| Formula | Case | Theory | E_B(Pt 4f7/2) (E_F = 0, calibrated to one experimental line) [eV] | Platinum 4f7/2 core-electron binding energy shift (ΔCEBE) from the same level in the substrate [eV] | Pt 4f7/2 XPS shift due to initial-state effects, measured from the substrate's own peak [eV] | Final-state contribution to the Pt 4f7/2 core-level shift relative to the substrate peak [eV] |
|---|---|---|---|---|---|---|
| clean Pt(111) | surface Pt atom (bonded to H and 9 Pt; level with the adsorbate-free surface's top heavy atom; one of 3 alike) beside adsorbed atomic H, coverage 0.94 per nm² | r²SCAN ΔSCF on r²SCAN+rVV10 geometries | 70.85 | -0.21 | -0.42 | 0.21 |